Computed values

r2SCAN+rVV10 gives H2S adsorbate on Si(111) with a complete Si–OH termination layer (molecular adsorption, coverage 0.87 nm⁻²) (remark: an idealized termination) a total Bader charge summed over the adsorbate atoms, net of nuclear charge of 0.03 e and a vacuum level shift upon adsorption of 0.28 eV.